CaNi4P3 (P4/mmm) / r2SCAN / formation energy: -0.76 eV per atom
Ag2CdGeTe2Se2 (C2) / r2SCAN+rVV10 / formation energy: -0.25 eV per atom
Ni3Sb2Te2 (No. 8) / PBEsol / formation energy: -0.26 eV per atom
PtTi3 (No. 223), spin polarisation off / r2SCAN / formation energy: -0.69 eV per atom
VMnRbO4 (No. 173) / r2SCAN+rVV10 / formation energy: -2.42 eV per atom
ZnTi3C2 MAX phase / PBEsol / formation energy: -0.72 eV per atom
ZrMn6GaSn5 (P-6m2) / r2SCAN / formation energy: -0.16 eV per atom
SrFe4Sb12 (Im-3) / r2SCAN / formation energy: -0.10 eV per atom
Ca3Ni3Al (Cmcm) / r2SCAN / formation energy: -0.23 eV per atom
K2GeOS2 (P21/c) / r2SCAN / formation energy: -1.42 eV per atom
ZrNiIr (P63/mmc) / r2SCAN / formation energy: -0.71 eV per atom
NbMn2B4 (Immm) / r2SCAN / formation energy: -0.60 eV per atom
Y2Hf2O7 (Ama2), no spin / r2SCAN / formation energy: -3.83 eV per atom
DyNiZn (P-62m) / r2SCAN / formation energy: -0.46 eV per atom
V5Li3O10 (No. 1) / r2SCAN+U / formation energy: -2.44 eV per atom
IrMg3O6 (No. 148) / r2SCAN / formation energy: -2.07 eV per atom
InTi3O (No. 63) / r2SCAN / formation energy: -1.27 eV per atom
BaPd3O6 (Cmmm), no spin / r2SCAN / formation energy: -0.98 eV per atom
ordered Sr0.5Ca0.5Al2O4 (No. 44) / r2SCAN / formation energy: -3.32 eV per atom
Na2CsSb (No. 59) / r2SCAN+rVV10 / formation energy: -0.56 eV per atom
Ni2KS2 (No. 139) / r2SCAN / formation energy: -0.74 eV per atom
AuDyGe (No. 186) / r2SCAN / formation energy: -0.93 eV per atom
Cd2Li2O3 (No. 12) / r2SCAN / formation energy: -1.51 eV per atom
AlGaFe (No. 129) / r2SCAN / formation energy: -0.10 eV per atom